Simulation summary

## La2 Mn2 O7 in Fd-3m
GGA-PBEsol results
magnetic moment: 0.55 μB/atom